Calculated properties

ωB97M-V//ωB97X-D3(BJ) gives gaseous HfO(OH)2 (name: dihydroxooxohafnium) a weight of Hf-centered 6s orbitals in the relaxed anion's excess-electron orbital of 47 %, a weight of Hf-centered 5d orbitals in the relaxed anion's excess-electron orbital of 27 %, an added-electron orbital character not attributable to occupied free-atom shells (geometry-optimized anion) of 22 % and a root-mean-square orbital radius r_rms of the excess electron (relaxed anion) of 2.1 Å. ωB97M-V//ωB97X-D3(BJ) gives gaseous HfOBr (name: bromooxohafnium) a weight of Hf-centered 6s orbitals in the relaxed anion's excess-electron orbital of 67 %, a weight of Hf-centered 5d orbitals in the relaxed anion's excess-electron orbital of 17 %, an added-electron orbital character not attributable to occupied free-atom shells (geometry-optimized anion) of 10 % and a root-mean-square orbital radius r_rms of the excess electron (relaxed anion) of 2.1 Å.